{"formula": "C14 HfFe2", "sg": "P63/mmc", "xc": "DFT-r2SCAN", "mean density of states in a window of roughly ±0.4 eV centred on EF [states/eV per atom]": 0.495, "DOS spin polarization near EF [%]": 0.40, "largest atomic spin magnetic moment [μB]": 2.422}